DFT results

When Bi₂SrO₆ (P3̄1m, no. 162) is calculated with G₀W₀@r²SCAN (with r²SCAN's spin-orbit coupling added), the calculated excess of the least direct gap over the band gap by G0W0 with spin-orbit coupling is 0.21 eV.
When Ni₈La₁₁Sb₁₁ (C2, no. 5) is calculated with r²SCAN+rVV10, the shear modulus is 45 GPa and the Young's modulus is 113 GPa.
When Si13Se2 (P-4m2) is calculated with r²SCAN+rVV10, the shear modulus is 35 GPa and the Young's modulus is 87 GPa.
We ran r²SCAN+rVV10 on CsSe₃S₃ (P1, no. 1) and found that its bulk modulus is 12 GPa.